First-principles data

Fe5RuPd4 in Cmmm | r2SCAN | density of states N(E) averaged over approximately EF ± 0.2 eV: 0.784 states/eV per atom | degree of spin polarisation around EF: -31.93 % | maximum local spin moment: 3.168 Bohr magnetons
TiNbSn2As2 in P4mm, +3% biaxial strain in the (001) plane | r2SCAN | density of states N(E) averaged over approximately EF ± 0.2 eV: 0.383 states/eV per atom | energy difference ΔE with respect to the unstrained lattice: 26.63 meV atom⁻¹ | avg. in-plane stress (+ = tension): 6.555 GPa